half-Heusler LiZnAs (F-43m) by DFT-r2SCAN -> density ρ 4.86 g cm⁻³, ΔE vs. competing phases 98 meV atom⁻¹, cohesion energy 2.50 eV atom⁻¹; vs experiment: density 4.58 g/cm³ (zincblende)
NaBiF4 (P3) by DFT-r2SCAN -> density ρ 6.50 g cm⁻³, ΔE vs. competing phases -24 meV atom⁻¹, cohesion energy 3.91 eV atom⁻¹
Zn2Ga2Te5 (Imm2) by DFT-r2SCAN -> density ρ 5.46 g cm⁻³, ΔE vs. competing phases 33 meV atom⁻¹, cohesion energy 2.68 eV atom⁻¹
Sn3(PO4)F3 (R3) by DFT-r2SCAN -> density ρ 4.41 g cm⁻³, ΔE vs. competing phases -9 meV atom⁻¹, cohesion energy 4.64 eV atom⁻¹
TiRe (Pm-3m) by DFT-r2SCAN -> density ρ 13.00 g cm⁻³, cohesion energy 6.54 eV atom⁻¹, DOS at EF 0.71 per eV per atom
Sr2(SeO3)(TeO3) (P21/m) by DFT-r2SCAN -> density ρ 4.94 g cm⁻³, ΔE vs. competing phases 27 meV atom⁻¹, cohesion energy 4.60 eV atom⁻¹
cubic Laves phase HfZn2 by DFT-r2SCAN -> density ρ 10.64 g cm⁻³, ΔE vs. competing phases -42 meV atom⁻¹, cohesion energy 3.41 eV atom⁻¹, DOS at EF 0.43 per eV per atom
LiV2ReO9 (P3m1) by DFT-r2SCAN -> density ρ 2.92 g cm⁻³, ΔE vs. competing phases 46 meV atom⁻¹, cohesion energy 5.60 eV atom⁻¹
CaAl2Te4 (C2/c) by r2SCAN+rVV10 -> density ρ 4.24 g cm⁻³, cohesion energy 3.70 eV atom⁻¹
Th2N2Te (I4/mmm) by r2SCAN+rVV10 -> density ρ 9.42 g cm⁻³, ΔE vs. competing phases -360 meV atom⁻¹, cohesion energy 7.11 eV atom⁻¹; vs experiment: density 9.44 g/cm³ (U2N2Sb type, X-ray density, X-ray diffraction)
K4AgPbBi2 (Pm) by r2SCAN+rVV10 -> density ρ 5.04 g cm⁻³, cohesion energy 2.28 eV atom⁻¹, DOS at EF 0.114 per eV per atom
YFeC (P42/mmc) by DFT-r2SCAN -> density ρ 5.44 g cm⁻³, ΔE vs. competing phases 25 meV atom⁻¹, cohesion energy 5.75 eV atom⁻¹, DOS at EF 0.42 per eV per atom